Cs₂Ac₂ZrSe₆ (C2/m), point defect Ac_Cs / r2SCAN+rVV10 with HSE06 band edges (remark: further charges may be stable) / unpaired electron count at charge +2: 0.00 / unpaired electron count at charge +1: 1